DFT results

amorphous Nb45Hf44Ta11 oxide by r2SCAN meta-GGA (remark: a learned potential made the glass) → static dielectric constant 19.2
melt-quenched amorphous GeO2-SiO2-La2O3 (molar ratio 69.7:27.7:2.6) by r2SCAN meta-GGA (remark: a learned potential made the glass) → static dielectric constant 5.89
amorphous Ti90Nb10 oxide by r²SCAN+rVV10 (remark: a learned potential made the glass) → density 3.984 g/cm³, Young's modulus 113 GPa, mean coordination of the cations 5.56, mean bond length 1.936 Å, formation energy -3.24 eV/atom
melt-quenched amorphous SnO2-ZnO (48 mol% ZnO, balance SnO2) by r2SCAN meta-GGA (remark: a learned potential made the glass) → static dielectric constant 14.0